First-principles data

[transition-state theory on r2SCAN+rVV10] bare Mo(110), reaction Mo(NtBu)2(NMe2)2 → Mo(NtBu)2(NMe2)* + NMe2* (Mo(NtBu)2(NMe2)2 = bis(tert-butylimido)bis(dimethylamido)molybdenum) at a full inhibitor layer of butanethiol (bound by BuSH → C4H9S* + ½ H2; 5.9 per nm²), less one molecule per cell,, 1.54 nm² cell, gas at 10 Pa (remark: not checked against measurements; a structure isn't fully relaxed; a surface atom is drawn up, over an unknown barrier; from a constrained structure, not a true saddle; its electronic state is in doubt; with estimated vibrations): activation energy for reaction out of the adsorbed state from the Arrhenius equation at 250 °C = 5.78 eV, log10(ν / s⁻¹) of the reaction out of the adsorbed state at 250 °C = 8.5, log10 of the first-order rate constant for reaction of the adsorbed species, in s⁻¹, at 250 °C = -47.2, log10 γ (γ = reaction probability per collision) at 250 °C = -61.1
[HSE06 on r2SCAN geometries] amorphous gallium zinc oxide with an atomic Ga:Zn ratio of 1:2, Zn atom (neighbours O at 1.92, 1.94, 1.97 and 2.17 Å; nearest metal Ga at 2.91 Å; 2.41 Å from the defect) at interstitial H (charge +1; as a hydroxyl; nearest metals Zn at 2.3 Å, Zn at 2.4 Å, Ga at 2.5 Å, Zn at 2.5 Å and Zn at 2.6 Å) (remark: such values missed their lab check; a learned potential made the glass): C_Q (e²qQ/h) of ⁶⁷Zn = 22.9 MHz, quadrupole asymmetry parameter η = 0.34